{"formula": "MgCaSrPAs", "sg": "Cmc2_1", "case": "pressure: 0.5 GPa", "xc": "EV93", "calculated band-gap energy [eV]": 1.41}
{"formula": "Rh2OsTa", "sg": "P4/mmm", "xc": "HISS", "calculated band-gap energy [eV]": 0.00}
{"formula": "thorium nitride bromide", "sg": "P4/nmm", "case": "(001) biaxial strain, ε_∥ = -1.5%, ε_⊥ = 0", "xc": "PBEsol", "remark": "doubtful: it relaxed to a cell whose proportions differ from the given one's by over 8%", "calculated band-gap energy [eV]": 2.16}
{"formula": "Mg4S2SeTe", "sg": "Pm", "xc": "AM05", "calculated band-gap energy [eV]": 1.99}